Formula & Symmetry & System & Theory & Remark & Result \\
\hline
C5H12Cl2N4OZn & #2 & 6 GPa & r2SCAN+D3(BJ) & without LO-TO splitting & top optical phonon 3544 cm-1 \\
RhPdO2 & #166 & -1.6% strain applied along the [0001] axis & r²SCAN & - & volume 12.1 Å³/atom \\
InSeI & #156 & at the lattice parameters of InSeBr & MS2 & - & mean electron mass 0.37 m_e \\
MgYAu2 & #38 & - & WC & doubtful: it relaxed to a cell whose proportions differ from the given one's by over 8% & volume 20.9 Å³/atom \\